Relaxed structures from a DFT study of Sc on Hf's site next to interstitial Cu in HfO2 (P21/c)

They can include metastable forms and reference structures, such as a clean host or a free molecule. Learned potentials proposed many of the starting structures, and made any amorphous part.

A periodic cell (CuHf47O96Sc, charge +2), relaxed in r2SCAN:
145
Lattice="-4.2421 10.3633 -5.2226 4.2421 10.3633 5.2226 11.0983 -5.1817 -5.2226" pbc="T T T"
Hf 7.48 7.552 -8.787
O 6.072 6.389 -7.886
O 6.664 3.92 -7.741
O 6.632 9.086 -7.683
O 8.452 6.903 -7.054
O 8.49 1.743 -7.033
O 3.327 6.937 -6.998
Hf 5.088 2.797 -6.754
Hf -0.011 7.99 -6.748
Hf 5.024 7.993 -6.683
Hf 7.31 0.215 -6.338
Hf 2.193 5.391 -6.315
Hf 7.295 5.369 -6.281
Hf 2.203 10.605 -6.32
Hf 7.305 10.581 -6.294
O 9.048 -0.852 -6.05
O 3.935 4.337 -6.061
O 9.042 9.484 -6.11
O 9.036 4.333 -6.036
O -1.207 9.525 -6.028
O 3.908 9.523 -6.021
O 5.751 1.335 -5.36
O 10.835 -3.865 -5.282
O 10.855 1.339 -5.337
O 0.623 6.515 -5.328
O 5.738 6.527 -5.312
O 10.852 6.52 -5.346
O 0.64 11.715 -5.342
O 5.733 11.7 -5.324
O 10.855 11.706 -5.344
O 6.241 3.842 -5.147
O 1.123 9.022 -5.113
O 6.216 9.037 -5.092
O -2.133 11.376 -4.454
O 8.055 0.853 -4.431
O 2.941 6.039 -4.416
O 8.049 6.04 -4.404
O 2.932 11.234 -4.403
O 8.051 11.213 -4.421
Hf 4.675 4.979 -4.15
Hf 9.78 10.145 -4.155
Hf 9.742 -0.206 -4.134
Hf 9.783 4.967 -4.131
Hf -0.375 10.125 -4.142
Hf 4.653 10.157 -4.112
Hf 9.72 15.291 -4.134
Hf 6.923 2.386 -3.744
Hf 11.992 2.374 -3.702
Hf 1.777 7.533 -3.703
Hf 6.88 7.566 -3.692
Hf 11.994 7.558 -3.699
Hf 6.857 12.725 -3.694
Hf 11.987 12.745 -3.698
Hf 1.77 12.757 -3.728
O -1.664 13.745 -3.591
O 8.651 3.427 -3.451
O 8.615 -1.75 -3.421
O 3.517 3.465 -3.438
O 3.483 8.629 -3.417
O 8.612 8.638 -3.442
O -1.65 8.712 -3.427
O 3.484 13.828 -3.427
O 8.592 13.775 -3.438
O 5.372 1.256 -2.772
O 10.426 1.235 -2.721
O 0.182 6.449 -2.717
O 10.425 6.438 -2.726
O 5.301 6.451 -2.712
O 0.177 11.621 -2.738
O 5.289 11.62 -2.707
O 10.422 11.611 -2.744
O 5.293 16.805 -2.723
O 5.915 3.981 -2.582
O 5.797 -1.246 -2.5
O 0.689 3.932 -2.478
O 10.931 3.92 -2.502
O 0.698 9.105 -2.512
O 5.797 9.12 -2.484
O 10.922 9.107 -2.516
O 0.61 14.297 -2.523
O 5.793 14.285 -2.497
O 7.621 1.749 -1.804
O 12.725 1.72 -1.807
O 2.527 6.843 -1.8
O 7.619 6.939 -1.795
O 12.734 6.902 -1.794
O 2.48 12.112 -1.803
O 7.6 12.091 -1.782
O 2.501 17.285 -1.791
O 2.523 1.792 -1.653
Sc 4.499 2.81 -1.711
Hf -0.905 2.8 -1.518
Hf 9.35 2.808 -1.522
Hf -0.897 8.015 -1.53
Hf 4.238 7.989 -1.529
Hf 9.343 8.001 -1.528
Hf -0.879 13.121 -1.517
Hf 4.216 13.168 -1.523
Hf 1.264 0.134 -1.105
Hf 1.275 5.429 -1.087
Hf 6.473 5.404 -1.1
Hf 11.54 5.396 -1.09
Hf 1.345 10.579 -1.092
Hf 6.437 10.583 -1.065
Hf 1.329 15.766 -1.085
O 3.015 4.181 -0.78
O 8.195 4.338 -0.831
O 13.278 4.315 -0.817
O 3.057 9.501 -0.819
O 8.167 9.516 -0.805
O 3.047 14.688 -0.81
O 4.857 6.508 -0.11
O 9.981 6.527 -0.116
O 4.87 11.711 -0.092
Cu 2.602 2.587 -0.021
O 0.228 3.828 0.14
O 10.482 3.844 0.115
O 5.399 3.895 0.096
O 0.251 9.029 0.101
O 5.363 9.023 0.116
O 10.488 9.034 0.102
O 0.247 14.2 0.094
O 5.362 14.211 0.125
O 0.26 19.41 0.102
O 2.085 6.023 0.801
O 12.269 6.029 0.829
O 7.188 6.056 0.808
O 2.067 11.222 0.811
O 2.063 16.414 0.814
O 7.169 11.232 0.888
Hf 3.871 5.047 1.084
Hf 8.91 4.969 1.087
Hf 3.793 10.152 1.08
Hf 8.919 10.154 1.081
Hf 3.779 15.335 1.088
Hf 6.04 7.569 1.522
Hf 11.106 7.562 1.519
Hf 6.022 12.795 1.528
O 2.621 8.624 1.785
O 7.739 8.645 1.806
O 2.63 13.804 1.801
O 4.452 6.452 2.499
O 4.488 11.612 2.532
O 4.917 9.096 2.715
Hf 3.331 7.975 3.688

A periodic cell (CuHf47O96Sc, charge +1, net moment 1 μB), relaxed in r2SCAN:
145
Lattice="-4.2421 10.3633 -5.2226 4.2421 10.3633 5.2226 11.0983 -5.1817 -5.2226" pbc="T T T"
Hf 7.703 7.609 -8.937
O 6.156 6.447 -7.902
O 6.648 3.94 -7.693
O 6.677 9.101 -7.727
O 8.501 1.743 -7.023
O 8.489 6.844 -7.021
O 3.353 6.931 -7.009
Hf 0.005 7.98 -6.775
Hf 5.064 2.793 -6.748
Hf 5.068 8.012 -6.749
Hf 2.23 10.584 -6.356
Hf 7.315 0.218 -6.32
Hf 2.193 5.395 -6.314
Hf 7.311 10.58 -6.305
Hf 7.097 5.403 -6.186
O 9 4.367 -6.115
O -1.157 9.492 -6.079
O 3.962 9.549 -6.066
O 9.043 -0.853 -6.047
O 3.935 4.338 -6.033
O 9.027 9.471 -6.037
O 0.689 11.708 -5.377
O 10.874 -3.839 -5.309
O 5.747 1.348 -5.344
O 10.863 1.325 -5.336
O 0.615 6.506 -5.339
O 10.838 6.515 -5.347
O 5.652 6.556 -5.278
O 5.743 11.71 -5.338
O 10.854 11.695 -5.33
O 1.228 8.982 -5.196
O 6.199 3.862 -5.078
O 6.24 9.033 -5.108
O 8.045 0.861 -4.414
O 2.899 6.01 -4.387
O 8.007 6.046 -4.403
O 2.937 11.21 -4.414
O 8.052 11.222 -4.41
Sc -0.224 10.142 -4.329
O -2.16 11.202 -4.344
Hf 9.762 -0.206 -4.142
Hf 4.602 4.959 -4.08
Hf 9.773 4.998 -4.135
Hf 9.77 10.138 -4.139
Hf 4.661 10.153 -4.133
Hf 9.763 15.329 -4.127
Hf 6.877 2.376 -3.698
Hf 11.991 2.374 -3.698
Hf 1.769 7.567 -3.707
Hf 6.857 7.582 -3.66
Hf 11.998 7.556 -3.705
Hf 1.772 12.727 -3.703
Hf 6.867 12.737 -3.707
Hf 11.978 12.721 -3.696
O 8.61 3.463 -3.471
O 8.607 -1.732 -3.437
O 3.471 3.43 -3.412
O 3.513 8.612 -3.444
O 8.597 8.631 -3.423
O -1.629 8.704 -3.412
O -1.641 13.807 -3.417
O 3.494 13.808 -3.43
O 8.6 13.806 -3.431
O 5.31 1.258 -2.741
O 10.419 1.255 -2.728
O 0.179 6.441 -2.722
O 5.295 6.427 -2.694
O 10.411 6.44 -2.734
O 0.198 11.608 -2.727
O 5.302 11.615 -2.722
O 10.421 11.622 -2.728
O 5.311 16.795 -2.736
Cu -2.041 10.389 -2.625
O 5.813 -1.247 -2.544
O 0.684 3.926 -2.5
O 5.788 3.919 -2.487
O 10.914 3.938 -2.513
O 0.73 9.068 -2.509
O 5.796 9.107 -2.487
O 10.913 9.112 -2.513
O 0.685 14.294 -2.498
O 5.801 14.287 -2.502
O 2.488 1.726 -1.757
O 7.631 1.749 -1.819
O 12.725 1.729 -1.796
O 2.503 6.903 -1.797
O 7.606 6.922 -1.779
O 12.724 6.915 -1.799
O 2.505 12.088 -1.799
O 7.598 12.096 -1.795
O 2.509 17.272 -1.806
Hf -0.888 2.803 -1.528
Hf 4.228 2.798 -1.515
Hf 9.352 2.818 -1.536
Hf -0.829 7.94 -1.532
Hf 4.22 7.983 -1.513
Hf 9.339 7.996 -1.523
Hf -0.845 13.191 -1.526
Hf 4.225 13.168 -1.524
Hf 1.351 0.181 -1.072
Hf 1.346 5.39 -1.091
Hf 6.437 5.394 -1.077
Hf 11.558 5.399 -1.088
Hf 1.328 10.57 -1.116
Hf 6.431 10.577 -1.077
Hf 1.339 15.776 -1.091
O 3.057 4.317 -0.81
O 8.173 4.324 -0.829
O 13.288 4.327 -0.809
O 3.05 9.499 -0.818
O 8.171 9.519 -0.828
O 3.05 14.681 -0.812
O 4.862 6.516 -0.097
O 9.988 6.52 -0.119
O 4.858 11.694 -0.104
O 5.356 3.845 0.123
O 0.244 3.854 0.106
O 10.482 3.85 0.104
O 0.201 9.024 0.093
O 5.357 9.028 0.119
O 10.483 9.032 0.089
O 0.255 14.21 0.103
O 5.364 14.197 0.111
O 0.253 19.39 0.134
O 2.061 6.038 0.818
O 7.173 6.028 0.819
O 12.295 6.043 0.817
O 2.047 11.212 0.808
O 7.17 11.219 0.826
O 2.08 16.435 0.814
Hf 3.79 4.966 1.094
Hf 8.902 4.961 1.081
Hf 3.78 10.146 1.09
Hf 8.904 10.147 1.075
Hf 3.799 15.324 1.079
Hf 6.008 7.553 1.522
Hf 11.114 7.56 1.509
Hf 5.987 12.721 1.536
O 2.613 8.631 1.799
O 7.746 8.615 1.765
O 2.62 13.812 1.791
O 4.43 6.436 2.507
O 4.427 11.608 2.514
O 4.928 9.104 2.736
Hf 3.352 7.986 3.702

A periodic cell (CuHf47O96Sc), relaxed in r2SCAN:
145
Lattice="-4.2421 10.3633 -5.2226 4.2421 10.3633 5.2226 11.0983 -5.1817 -5.2226" pbc="T T T"
Hf 7.622 7.562 -8.863
O 6.124 6.42 -7.922
O 6.677 3.924 -7.743
O 6.646 9.101 -7.704
O 8.476 1.731 -7.012
O 3.345 6.933 -7.007
O 8.453 6.936 -7
Hf 5.096 2.81 -6.757
Hf -0.014 7.993 -6.742
Hf 5.059 7.999 -6.721
Hf 7.306 0.213 -6.317
Hf 2.193 5.395 -6.312
Hf 7.314 5.388 -6.309
Hf 2.182 10.611 -6.314
Hf 7.305 10.586 -6.301
O 9.052 4.331 -6.058
O 3.943 4.352 -6.077
O 9.034 -0.859 -6.042
O -1.19 9.508 -6.017
O 3.907 9.527 -6.041
O 9.03 9.506 -6.042
O 5.741 1.339 -5.351
O 10.842 -3.847 -5.32
O 10.859 1.327 -5.327
O 0.62 6.516 -5.331
O 5.744 6.528 -5.331
O 10.849 6.519 -5.332
O 0.602 11.723 -5.313
O 5.735 11.707 -5.331
O 10.849 11.689 -5.342
O 6.243 3.843 -5.151
O 1.123 9.023 -5.104
O 6.215 9.038 -5.103
O 8.048 0.854 -4.415
O 2.942 6.049 -4.418
O 8.042 6.027 -4.401
O 2.925 11.24 -4.414
O 8.04 11.218 -4.404
O -2.271 11.113 -4.304
Hf 4.681 4.983 -4.161
Hf 9.761 -0.207 -4.138
Hf 9.779 4.965 -4.137
Hf -0.438 10.082 -4.101
Hf 9.771 10.147 -4.138
Hf 4.648 10.159 -4.131
Hf 9.765 15.312 -4.142
Hf 6.892 2.384 -3.723
Hf 11.994 2.371 -3.7
Hf 1.771 7.54 -3.697
Hf 6.876 7.56 -3.697
Hf 11.989 7.556 -3.695
Hf 6.867 12.739 -3.697
Hf 11.985 12.728 -3.704
Hf 1.76 12.763 -3.712
O 8.635 3.43 -3.451
O 3.495 3.473 -3.501
O 8.605 -1.738 -3.427
O -1.605 8.576 -3.43
O 3.483 8.642 -3.427
O 8.605 8.63 -3.436
O -1.677 13.837 -3.417
O 3.495 13.821 -3.428
O 8.605 13.796 -3.443
O 5.349 1.252 -2.756
O 10.422 1.248 -2.719
O 0.197 6.427 -2.718
O 10.416 6.436 -2.723
O 5.293 6.458 -2.724
O 0.17 11.61 -2.717
O 5.294 11.623 -2.718
O 10.415 11.616 -2.732
O 5.3 16.801 -2.722
O 5.875 3.981 -2.583
O 5.796 -1.25 -2.492
O 0.685 3.919 -2.491
O 10.921 3.928 -2.5
O 0.687 9.098 -2.493
O 5.798 9.119 -2.497
O 10.909 9.107 -2.504
O 0.655 14.285 -2.508
O 5.799 14.289 -2.498
O 2.503 1.733 -1.769
O 7.615 1.748 -1.799
O 12.724 1.731 -1.792
O 2.507 6.909 -1.797
O 7.611 6.929 -1.799
O 12.723 6.915 -1.792
O 2.489 12.104 -1.799
O 7.606 12.103 -1.791
O 2.501 17.279 -1.792
Sc 4.335 2.856 -1.725
Hf -0.89 2.808 -1.521
Hf 9.342 2.813 -1.527
Hf -0.885 7.967 -1.512
Hf 4.23 7.997 -1.526
Hf 9.334 7.99 -1.524
Hf -0.897 13.167 -1.504
Hf 4.223 13.171 -1.52
Hf 1.313 0.2 -1.097
Hf 1.357 5.382 -1.078
Hf 6.443 5.394 -1.099
Hf 11.551 5.399 -1.088
Hf 1.33 10.584 -1.087
Hf 6.441 10.586 -1.08
Hf 1.328 15.761 -1.092
O 3.068 4.305 -0.81
O 8.19 4.343 -0.834
O 13.282 4.324 -0.823
O 3.055 9.513 -0.819
O 8.169 9.511 -0.818
O 3.049 14.684 -0.817
O 4.871 6.53 -0.111
O 9.985 6.524 -0.113
O 4.869 11.704 -0.102
O 0.229 3.844 0.128
O 10.48 3.849 0.113
O 5.442 3.903 0.112
O 0.253 9.024 0.111
O 5.364 9.034 0.113
O 10.477 9.031 0.113
O 0.243 14.204 0.108
O 5.36 14.212 0.116
O 0.242 19.374 0.099
Cu 3.071 2.291 0.284
O 2.08 6.047 0.815
O 12.283 6.034 0.824
O 7.197 6.066 0.807
O 2.059 11.223 0.815
O 7.178 11.222 0.826
O 2.054 16.389 0.816
Hf 3.83 4.986 1.056
Hf 8.903 4.971 1.083
Hf 3.791 10.152 1.087
Hf 8.91 10.153 1.088
Hf 3.79 15.326 1.091
Hf 6.019 7.562 1.521
Hf 11.115 7.558 1.524
Hf 6.022 12.744 1.547
O 2.623 8.631 1.793
O 7.733 8.646 1.807
O 2.618 13.811 1.797
O 4.446 6.443 2.494
O 4.424 11.614 2.51
O 4.931 9.112 2.723
Hf 3.353 7.984 3.693
